Formula; Symmetry; Theory; Remark; Formation enthalpy [eV/atom]
MoScO4F; #12; r²SCAN; -; -2.96
lead tin telluride (Pb4SnTe5); #139; PET-OMat-S (machine-learned potential); -; -0.39
Ag3PSe4; I-42m; r2SCAN+D4; -; -0.12
hafnium germanide (Hf3Ge2); #127; GGA-PBEsol; -; -0.77
intermetallic FeIr3Ga2; #123; r²SCAN; doubtful: it includes the strain energy of another functional's geometry; -0.37
lithium gold carbide (LiAuC2); #187; LDA; doubtful: it includes the strain energy of another functional's geometry; 0.50
intermetallic Nb4CoNi5Al2; #38; GGA-PBEsol; -; -0.36
Nb4Li4SO7; #8; SOGGA; doubtful: it includes the strain energy of another functional's geometry; -2.28